DFT results

A Ge atom (bonded to 4 H) of intact adsorbed GeH4 on surface-fluorinated monoclinic HfO2(001) bearing 7.6 bridging fluorine atoms per square nanometer (surface coverage 0.95 nm⁻²) was studied in PBEsol ΔSCF on r2SCAN+rVV10 geometries (remark: not checked against measurements; one of several forms of this termination; the surface is metastable, as it has a lower form; a 3p hole stands in for the 3d one), where its Ge 3d5/2 XPS peak shift in binding energy, referenced to Ge with 4 bonded H neighbours in GeH4 vapour equals -0.34 eV.